crystal, space group, functional, formation energy from the elements [eV atom⁻¹]
CsAcS2, P63/mmc, r²SCAN, -2.2